Simulation summary

Cu3KS2 (No. 12), (100) facet, 19.8 Å slab | DFT-PBEsol | mean distance to the nearest neighbour 2.374 Å | distance between the film's outermost nuclei 19.30 Å | shortest distance between two atoms 2.102 Å